DFT results

According to RPBE//rev-vdW-DF2, the decomposition of chemisorbed or physisorbed CH2C(N)N to surface-bound CH2CN and N on Ni/Si-terminated NiSi(111) (remark: not checked against measurements) has a reaction energy with each species adsorbed separately of -0.05 eV.
According to r2SCAN+rVV10//rev-vdW-DF2, the reaction Ir(CH2CHCH2)(CO)3* + O* → Ir(CO)3* + CH2CH(CH2)O* on the Ir(111) surface (remark: this method puts whole depositions too far uphill; a bond is so stretched that an adsorbate may be little more than its pieces; a ligand is bound by another atom than usual) has a reaction energy with each species adsorbed separately of 0.04 eV.
According to rev-vdW-DF2, the reaction CH2* + O* → CH* + OH* on the Cu(111) surface (remark: not checked against measurements) has a reaction energy with each species adsorbed separately of -0.15 eV.
At the r2SCAN+rVV10 level, the reaction Hf(NMe2)4 → Hf(NMe2)3* + NMe2* (dissociative adsorption) on bare m-HfO2(-111) (periodic surface cell, 1.31 nm²) (remark: not checked against measurements; other bonds change too) shows an energy of the product relative to the separated reactants of -3.13 eV.
According to HSE06-D3(BJ)//r2SCAN+rVV10 with a ωB97M-V cluster correction, the etch step (*O)3Si(CH3) + H2O(g) → (*O)3Si(OH) + CH4(g) (H2O replacing CH3) on amorphous SiO2 surface bearing 4.1 Si-CH3 groups per square nanometer (Si center with bond distances of 1.62, 1.64 and 1.67 Å to O and 1.85 Å to C before reaction, 1.85 Å bond cleaved, 1.45 nm² simulation cell) (remark: not checked against measurements; may include the release of crowding strain; one patch of a glass that a learned potential made; one site of one small amorphous model) has a reaction energy ΔEr (free reactants → free products) of -1.18 eV, a ΔE_rxn from isolated reactants to adsorbed products (before desorption) of -1.42 eV and a desorption energy of the gas-phase product of 0.24 eV.
According to rev-vdW-DF2//r2SCAN+rVV10, the reaction Ru(EtCp)(NC4H4) → C11H12NRu* + H* (by C-H scission; Ru(EtCp)(NC4H4) = (ethylcyclopentadienyl)(pyrrolyl)ruthenium) at a full inhibitor layer of (dimethylamino)trimethylsilane (bound by SiMe3(NMe2) → SiC5H14N* + ½ H2; 1.9 per nm²) on clean (0001) facet of Ru (simulation cell cross-section 1.57 nm²) (remark: not checked against measurements; the inhibitors move aside, over an unknown barrier) has a ΔE_rxn (separated reactants → adsorbed products) of -0.49 eV.
According to optB88-vdW//r2SCAN+rVV10, the reaction N-H* + Hf(NMe2)4 → N-Hf(NMe2)3* + HNMe2 (Hf(NMe2)4 = tetrakis(dimethylamido)hafnium) on (111)-oriented TiN terminated by a full monolayer of NH instead of the next plane of nitrogen (simulation cell cross-section 0.93 nm²) (remark: not checked against measurements; includes a surface proton's move; the gaseous product is hardly bound there) has a ΔE_rxn (separated reactants → adsorbed products) of -0.35 eV.
At the RPBE//rev-vdW-DF2 level, the reaction NH* + O* → OH* + N* on Mo/Si-terminated tetragonal MoSi2(110) (remark: not checked against measurements) shows a reaction energy with each species adsorbed separately of 0.51 eV.
At the r2SCAN+rVV10 level, the etch step (*Si)2(*SiI)SiI + I2(g) → (*Si)2SiI2 + *SiI2 (I2 breaking the Si-Si dimer bond) on Si(100) 2×1 with both atoms of every dimer bearing one I (1.18 nm^2 surface supercell) (remark: not checked against measurements; a ligand bridges two atoms, which the equation doesn't show; includes the strain of a crowded layer; other bonds change too) shows an E(product) − E(separated reactants) of 2.24 eV.
According to rev-vdW-DF2, the reaction Ru(Me-amd)2(CO)2* → Ru(Me-amd)(CO)2* + Me-amd* on Al-terminated RuAl(100) (Me-amd: N,N'-dimethylacetamidinate) (remark: this method puts whole depositions too far uphill) has a reaction energy with each species adsorbed separately of -3.64 eV.
At the r2SCAN+rVV10//rev-vdW-DF2 level, the reaction CH3NC* → CH2NC* + H* on Ni(111) (remark: not checked against measurements) shows a reaction energy with each species adsorbed separately of 0.45 eV.
According to r2SCAN+rVV10//rev-vdW-DF2, N2H4* → 2 NH2* on Mo(111) (remark: not checked against measurements) has a reaction energy with each species adsorbed separately of -3.10 eV.